Task: estimate the optPBE-vdW result for the La-Sc-Ga compound LaScGa2 (No. 123) (remark: doubtful: it includes the strain energy of another functional's geometry).
Answer: ΔHf -0.59 eV/atom

Q: What does PBEsol give for titanium niobium phosphide (Ti2NbP) (No. 63)?
A: The ΔHf is -0.89 eV/atom.

Q: What does r2SCAN give for the Co-Ag-Rh compound Co14AgRh (No. 8)?
A: The ΔHf is 0.10 eV/atom.

Task: estimate the LDA result for ZrCuGe (I4/mmm) (remark: doubtful: it includes the strain energy of another functional's geometry).
Answer: ΔHf -0.66 eV/atom

Q: What does PET-OMat-S (machine-learned potential) give for ordered MgIn0.8Al0.2 (No. 123)?
A: The ΔHf is -0.07 eV/atom.

Task: estimate the PET-OMat-S (machine-learned potential) result for barium iridium phosphide (BaIrP) (No. 64).
Answer: ΔHf -0.94 eV/atom

Task: estimate the LDA result for niobium vanadium oxide (NbVO5) (No. 62) (remark: doubtful: it includes the strain energy of another functional's geometry).
Answer: ΔHf -2.74 eV/atom

Q: What does PBEsol give for francium selenide (Fr2Se3) (No. 36)?
A: The ΔHf is -0.77 eV/atom.